DFT results

Crystal, Symmetry, Case, Functional, Remark, Average volume per atom [A^3/atom]
tetragonal K₃OsS₄, "I4/mmm, #139", -, DFT (PBEsol), -, 25.4
orthorhombic CoPtNi₂Si₄, "Amm2, #38", ordered Amm2 structure with 60% unlike-atom pairs, SevenNet-0 (machine-learned potential), doubtful: it relaxed to a cell whose proportions differ from the given one's by over 8%, 12.3
Ba2GaAgO4, P4/mmm, -, DFT (PBEsol), -, 16.1
monoclinic Mg₃Y₂Lu₂Co₂, "C2/m, #12", ordered C2/m structure with 42% unlike-atom pairs, DFT (PBEsol), -, 22.3